Calculated properties

crystal & symmetry & system & method & remark & result \\
\hline
Ru$_{5}$Co$_{3}$Ni$_{2}$ & Cmmm & - & GGA-PBE & - & ρ 10.78 g cm⁻³; nearest-neighbor distance averaged over all atoms 2.581 Å; cell parameter a 3.676 Å; cell parameter along the b axis 18.40 Å; lattice constant c 3.643 Å; mean distance between the ruthenium site and the 12 closest atoms 2.592 Å \\
AgCuAl$_{2}$ & P2/m & (001) in-plane biaxial strain of +2.4%, no out-of-plane cell relaxation & GGA-PBE & - & Fermi-level density of states 0.328 states/eV per atom; ⟨v$_{F}$⟩ 9.200 10⁵ m/s; E$_{strain}$ 11.15 meV per atom; avg. in-plane stress (+ = tension) 4.434 GPa \\
zinc-blende GeC & F-43m & - & GGA-PBE & - & static dielectric constant 11.2 \\
Mo4Se3S5 & Cm & -3.6% biaxial strain in the (100) plane & PBE+D3(BJ) & doubtful & CBM effective mass 0.44 m_0 \\